DFT results

Q: What does HSE give for MgAl2SiP4 in Pmc21?
A: The computed band gap is 2.50 eV.

Task: estimate the r2SCAN+U result for NaMnInF6 in P42nm.
Answer: volume 13.8 Å³ per atom

Task: estimate the r²SCAN result for the (10-1) surface of BaGa2SnO6 in C2/m.
Answer: surface energy 0.86 J/m²

Task: estimate the HSE result for Si13F42 in Pm.
Answer: computed band gap 3.14 eV

Q: What does HSE06 with spin-orbit coupling where it matters, over all directions give for tolovkite (IrSbS) in P213?
A: The mean electron effective mass is 1.41 electron masses.

Q: What does r²SCAN give for BeO (beryllium oxide) in P63mc?
A: The formation energy is -2.97 eV per atom.
In experiments on BeO (hexagonal, P63mc), the formation enthalpy is -610.9 kJ/mol (293 K).

Task: estimate the G0W0@r2SCAN result for Si3BC3P in R3m.
Answer: computed least direct gap by G0W0 with spin-orbit coupling 3.36 eV and computed excess of the least direct gap over the band gap by G0W0 with spin-orbit coupling 1.43 eV

Task: estimate the DD-r2SCANH with spin-orbit coupling result for Be3Sn2P4Se in P1.
Answer: excess of the least direct gap over the band gap by DD-r2SCANH 0.66 eV

Task: estimate the r2SCAN+rVV10 result for Ba4Al4Ge3Si in P63/mmc.
Answer: bulk modulus 51 GPa

Q: What does r²SCAN give for CsZn2Sb2 in I4/mmm?
A: The shear modulus is 15 GPa and the Young's modulus is 39 GPa.

Task: estimate the r²SCAN result for NiCu3Ga4Al4 in I-42m.
Answer: redness a* less yellowness b* 37

Task: estimate the r2SCAN+rVV10 result for Sr3LaBi3 in P213.
Answer: density 6.74 g/cm³, energy above competing phases 6 meV/atom and cohesive energy 3.72 eV/atom